Compound & Symmetry & Case & Method & Result \\
\hline
Mg2Nb2O7 & C2/m & - & PET-MAD-S 1.6 (machine-learned potential) & volume 13.5 Å³/atom \\
MgNiSi & P4/nmm, #129 & (100)-oriented surface, film thickness 9.6 Å & r²SCAN & density of states within about 0.2 eV of the Fermi level 0.554 states/eV per atom \\